{"formula": "H-covered Si₀.₅Ge₀.₅(001) 2×1 surface, epitaxially strained by −2.0% to match Si", "case": "reaction GeH4(g) + H* → GeH3* + H2(g) (exchange with a surface group; the molecule's Ge atom gives one of its own H atoms to the leaving group, and takes the surface's) at a surface Si atom, in-plane supercell area 2.36 nm²", "xc": "transition-state theory on rev-vdW-DF2//r²SCAN+rVV10", "remark": "not checked against measurements; a lower path may exist; one random arrangement of the alloy", "log₁₀ of the rate of crossing the barrier from the gas, per free site, in s⁻¹, at p = 1 Torr and T = 400 °C": -8.2, "log₁₀ of the rate of crossing the barrier from the gas, per free site, in s⁻¹, at p = 1 Torr and T = 600 °C": -5.1, "log₁₀ of the rate of crossing the barrier from the gas, per free site, in s⁻¹, at p = 1 Torr and T = 800 °C": -3.1, "log₁₀ of the rate of crossing the barrier from the gas, per free site, in s⁻¹, at p = 1 Torr and T = 1000 °C": -1.7}
{"formula": "amorphous SiO2 with 4.1 F per nm²", "case": "etch step (*O)2SiF2 + CF3(g) → (*O)SiF2(CF3) + *O• (CF3• breaking the Si-O back bond, from the Si side), at a site with one Si that starts bonded to F at 1.56, F at 1.58, O at 1.60 and O at 1.61 Å, whose 1.61 Å bond breaks, 1.45 nm² cell", "xc": "transition-state theory on RPBE//r²SCAN+rVV10", "remark": "r2SCAN+rVV10 missed its lab check on barriers; a lower path may exist; one patch of a glass that a learned potential made; one site of one small amorphous model; semilocal DFT tends to lower or remove radicals' barriers; the surface is metastable, as it has a lower form", "base-10 logarithm of the reaction rate in s⁻¹ per unoccupied site, starting from the gaseous reactant at 1 Torr and 25 °C": -47.2, "base-10 logarithm of the reaction rate in s⁻¹ per unoccupied site, starting from the gaseous reactant at 1 Torr and 250 °C": -26.2, "base-10 logarithm of the reaction rate in s⁻¹ per unoccupied site, starting from the gaseous reactant at 1 Torr and 600 °C": -14.9}
{"formula": "Si(001)-2x1:H containing one C atom in the subsurface position right below the reaction site", "case": "reaction GeH4(g) + H* → GeH3* + H2(g) (exchange with a surface group; the molecule's Ge atom gives one of its own H atoms to the leaving group, and takes the surface's) at a surface Si atom, in-plane supercell area 2.36 nm²", "xc": "transition-state theory on rev-vdW-DF2//r²SCAN+rVV10", "remark": "not checked against measurements", "log₁₀ of the rate of crossing the barrier from the gas, per free site, in s⁻¹, at p = 1 Torr and T = 400 °C": -8.1, "log₁₀ of the rate of crossing the barrier from the gas, per free site, in s⁻¹, at p = 1 Torr and T = 600 °C": -5.0, "log₁₀ of the rate of crossing the barrier from the gas, per free site, in s⁻¹, at p = 1 Torr and T = 800 °C": -3.0, "log₁₀ of the rate of crossing the barrier from the gas, per free site, in s⁻¹, at p = 1 Torr and T = 1000 °C": -1.6}
{"formula": "Cl-covered Si(001)-2×1", "case": "reaction H2(g) + Cl* → H* + HCl(g) (exchange with a surface group; the two bonds swap partners) at a surface Si atom, 2.36 nm² cell", "xc": "transition-state theory on ωB97M-V//r²SCAN+rVV10 with a CCSD(T) cluster correction", "remark": "not checked against measurements", "log₁₀ of the rate of crossing the barrier from the gas, per free site, in s⁻¹, at p = 1 Torr and T = 400 °C": -11.9, "log₁₀ of the rate of crossing the barrier from the gas, per free site, in s⁻¹, at p = 1 Torr and T = 600 °C": -8.2, "log₁₀ of the rate of crossing the barrier from the gas, per free site, in s⁻¹, at p = 1 Torr and T = 800 °C": -5.8, "log₁₀ of the rate of crossing the barrier from the gas, per free site, in s⁻¹, at p = 1 Torr and T = 1000 °C": -4.2}
{"formula": "otherwise H-passivated Si(001)-2×1 surface", "case": "reaction SiH2Cl2(g) → SiH2Cl* + Cl* (dissociative adsorption; SiH2Cl goes to the As atom and Cl to the Si atom) at the two atoms of one dimer (bare Si and bare As), in-plane supercell area 2.36 nm²", "xc": "transition-state theory on HSE06-D3(BJ)//r²SCAN+rVV10", "remark": "r2SCAN+rVV10 missed its lab check on barriers; a barrierless path may exist; a lower path may exist", "log₁₀ of the rate of crossing the barrier from the gas, per free site, in s⁻¹, at p = 1 Torr and T = 400 °C": -0.3, "log₁₀ of the rate of crossing the barrier from the gas, per free site, in s⁻¹, at p = 1 Torr and T = 600 °C": 0.1, "log₁₀ of the rate of crossing the barrier from the gas, per free site, in s⁻¹, at p = 1 Torr and T = 800 °C": 0.4, "log₁₀ of the rate of crossing the barrier from the gas, per free site, in s⁻¹, at p = 1 Torr and T = 1000 °C": 0.7, "log10(k/s⁻¹) from the adsorbed state at 400 °C": 7.5, "log10(k/s⁻¹) from the adsorbed state at 600 °C": 8.5}
{"formula": "clean Si(001)-(2×1) with one subsurface Ga atom just below the reaction site", "case": "reaction SiH2Cl2(g) → SiHCl2* + H* (dissociative adsorption) at the two atoms of one dimer (bare Si and bare Si), in-plane supercell area 2.36 nm²", "xc": "transition-state theory on HSE06-D3(BJ)//r²SCAN+rVV10", "remark": "r2SCAN+rVV10 missed its lab check on barriers", "log₁₀ of the rate of crossing the barrier from the gas, per free site, in s⁻¹, at p = 1 Torr and T = 400 °C": 3.1, "log₁₀ of the rate of crossing the barrier from the gas, per free site, in s⁻¹, at p = 1 Torr and T = 600 °C": 2.7, "log₁₀ of the rate of crossing the barrier from the gas, per free site, in s⁻¹, at p = 1 Torr and T = 800 °C": 2.5, "log₁₀ of the rate of crossing the barrier from the gas, per free site, in s⁻¹, at p = 1 Torr and T = 1000 °C": 2.4, "log10(k/s⁻¹) from the adsorbed state at 400 °C": 10.8, "log10(k/s⁻¹) from the adsorbed state at 600 °C": 11.1}
{"formula": "NH₂/NH-terminated β-Si₃N₄(0001) (6.0 and 6.0 nm⁻², respectively)", "case": "etch step (*N)2SiF2 + H2(g) → (*N)SiHF2 + *NH (H2 breaking the Si-N back bond; once the site has reacted with 1 HF; the site also has a dative bond to *NH2), 1.50 nm² slab cell", "xc": "transition-state theory on ωB97M-V//r²SCAN+rVV10", "remark": "r2SCAN+rVV10 missed its lab check on barriers", "log10 of the rate per vacant site in s⁻¹ for barrier crossing from the gas phase, 1 Torr and 25 °C": -28.1, "log10 of the rate per vacant site in s⁻¹ for barrier crossing from the gas phase, 1 Torr and 250 °C": -14.6, "log10 of the rate per vacant site in s⁻¹ for barrier crossing from the gas phase, 1 Torr and 600 °C": -7.4}
{"formula": "fluorinated wurtzite ZnO(10-10), with 11.9 F per nm²", "case": "ligand transfer F* + SiHCl(CH3)2 → Cl* + SiHF(CH3)2, which hands Cl to a top Zn atom (originally bonded to 4 F and 1 O), 1.34 nm² cell", "xc": "transition-state theory on HSE06-D3(BJ)//r²SCAN+rVV10", "remark": "r2SCAN+rVV10 missed its lab check on barriers; a lower path may exist; the surface is metastable, as it has a lower form", "log10 of the rate per vacant site in s⁻¹ for barrier crossing from the gas phase, 1 Torr and 150 °C": 0.2, "log10 of the rate per vacant site in s⁻¹ for barrier crossing from the gas phase, 1 Torr and 250 °C": 0.3, "log10 of the rate per vacant site in s⁻¹ for barrier crossing from the gas phase, 1 Torr and 350 °C": 0.4, "log10(k/s⁻¹) from the adsorbed state at 150 °C": 5.7, "log10(k/s⁻¹) from the adsorbed state at 250 °C": 6.9, "log10(k/s⁻¹) from the adsorbed state at 350 °C": 7.8}
{"formula": "SnF₄(001) surface", "case": "ligand transfer F* + TiCl4 → Cl* + TiFCl3, which hands Cl to a top Sn atom (originally bonded to 6 F), 1.65 nm² slab cell", "xc": "transition-state theory on rev-vdW-DF2//r²SCAN+rVV10", "remark": "r2SCAN+rVV10 missed its lab check on barriers", "log10 of the rate per vacant site in s⁻¹ for barrier crossing from the gas phase, 1 Torr and 150 °C": -0.9, "log10 of the rate per vacant site in s⁻¹ for barrier crossing from the gas phase, 1 Torr and 250 °C": -0.6, "log10 of the rate per vacant site in s⁻¹ for barrier crossing from the gas phase, 1 Torr and 350 °C": -0.4, "log10(k/s⁻¹) from the adsorbed state at 150 °C": 8.5, "log10(k/s⁻¹) from the adsorbed state at 250 °C": 9.1, "log10(k/s⁻¹) from the adsorbed state at 350 °C": 9.5}
{"formula": "bare AlN(10-10)", "case": "etch step *NH + HBr(g) → Br (on 1 Al) + *NH-H (HBr splitting its H-Br bond; once the site has reacted with 1 HBr), 0.93 nm² cell", "xc": "transition-state theory on rev-vdW-DF2//r²SCAN+rVV10", "remark": "not checked against measurements", "base-10 logarithm of the reaction rate in s⁻¹ per unoccupied site, starting from the gaseous reactant at 1 Torr and 600 °C": 4.5, "log10(k/s⁻¹) for barrier crossing from the adsorbed state at 25 °C": 7.0, "log10(k/s⁻¹) for barrier crossing from the adsorbed state at 250 °C": 9.3, "log10(k/s⁻¹) for barrier crossing from the adsorbed state at 600 °C": 10.5}
{"formula": "Ru(0001) with a 0.25 ML p(2×2) O overlayer in hcp hollow sites", "case": "reaction H2O → OH* + H* (dissociative adsorption), in-plane supercell area 1.01 nm²", "xc": "transition-state theory on RPBE//r²SCAN+rVV10", "remark": "r2SCAN+rVV10 missed its lab check on barriers", "log₁₀ of the rate of crossing the barrier from the gas, per free site, in s⁻¹, at p = 1 Torr and T = 100 °C": -3.3, "log₁₀ of the rate of crossing the barrier from the gas, per free site, in s⁻¹, at p = 1 Torr and T = 200 °C": -2.1, "log₁₀ of the rate of crossing the barrier from the gas, per free site, in s⁻¹, at p = 1 Torr and T = 300 °C": -1.3, "log₁₀ of the rate of crossing the barrier from the gas, per free site, in s⁻¹, at p = 1 Torr and T = 400 °C": -0.7, "log10(k/s⁻¹) from the adsorbed state at 100 °C": 3.5, "log10(k/s⁻¹) from the adsorbed state at 200 °C": 5.5}
{"formula": "amorphous Si2N2O with 1.7 NH2, 3.4 OH and 3.4 NH per nm²", "case": "etch step (*NH)(*O)SiF2 + HCl(g) → (*O)SiClF2···*NH2 (HCl adding across the Si-N back bond; once the site has reacted with 1 HF), at the Si that starts bonded to F at 1.58, F at 1.60, O at 1.62 and N at 1.68 Å, 1.18 nm² cell", "xc": "transition-state theory on r²SCAN+rVV10", "remark": "this method missed its lab check on barriers; a higher saddle may lie on the way; a lower path may exist; its edge-sharing tetrahedra may be unusually reactive; one patch of a glass that a learned potential made; one site of one small amorphous model; other bonds change too; the saddle covers only a later part of the step; the surface is metastable, as it has a lower form", "base-10 logarithm of the reaction rate in s⁻¹ per unoccupied site, starting from the gaseous reactant at 1 Torr and 25 °C": 2.0, "base-10 logarithm of the reaction rate in s⁻¹ per unoccupied site, starting from the gaseous reactant at 1 Torr and 250 °C": 2.0, "base-10 logarithm of the reaction rate in s⁻¹ per unoccupied site, starting from the gaseous reactant at 1 Torr and 600 °C": 2.0, "decadic logarithm of the rate coefficient in s⁻¹ for passage over the barrier from the path's initial configuration at 25 °C": 0.7, "decadic logarithm of the rate coefficient in s⁻¹ for passage over the barrier from the path's initial configuration at 250 °C": 5.7, "decadic logarithm of the rate coefficient in s⁻¹ for passage over the barrier from the path's initial configuration at 600 °C": 8.3}
{"formula": "YF₃(010) surface", "case": "ligand transfer F* + Al(CH3)3 → CH3* + AlF(CH3)2, which hands CH3 to a top Y atom (originally bonded to 8 F), 1.66 nm² slab cell", "xc": "transition-state theory on r²SCAN+rVV10", "remark": "this method missed its lab check on barriers; a higher saddle may lie on the way; a lower path may exist; the products lie above the transition state; the saddle may be that of another motion", "log10 of the rate per vacant site in s⁻¹ for barrier crossing from the gas phase, 1 Torr and 250 °C": -0.3, "log10 of the rate per vacant site in s⁻¹ for barrier crossing from the gas phase, 1 Torr and 350 °C": -0.2, "log10(k/s⁻¹) from the adsorbed state at 150 °C": -1.2, "log10(k/s⁻¹) from the adsorbed state at 250 °C": 1.5, "log10(k/s⁻¹) from the adsorbed state at 350 °C": 3.4}
{"formula": "(110)-oriented tungsten with a clean surface", "case": "etch step NF3(g) → F (on 1 W) + NF2 (on 1 W) (NF3 breaking its N-F bond), 1.13 nm² slab cell", "xc": "transition-state theory on RPBE//r²SCAN+rVV10", "remark": "not checked against measurements", "log10 of the rate per vacant site in s⁻¹ for barrier crossing from the gas phase, 1 Torr and 600 °C": 0.7}
{"formula": "clean (2×1)-reconstructed Si₀.₇₅Ge₀.₂₅(001) under −1.0% epitaxial strain, matched to Si", "case": "reaction GeH4(g) → GeH3* + H* (dissociative adsorption) at the two atoms of one dimer (bare Si and bare Si), in-plane supercell area 2.36 nm²", "xc": "transition-state theory on RPBE//r²SCAN+rVV10", "remark": "r2SCAN+rVV10 missed its lab check on barriers; one random arrangement of the alloy", "log₁₀ of the rate of crossing the barrier from the gas, per free site, in s⁻¹, at p = 1 Torr and T = 400 °C": -0.6, "log₁₀ of the rate of crossing the barrier from the gas, per free site, in s⁻¹, at p = 1 Torr and T = 600 °C": 0.3, "log₁₀ of the rate of crossing the barrier from the gas, per free site, in s⁻¹, at p = 1 Torr and T = 800 °C": 0.8, "log₁₀ of the rate of crossing the barrier from the gas, per free site, in s⁻¹, at p = 1 Torr and T = 1000 °C": 1.2}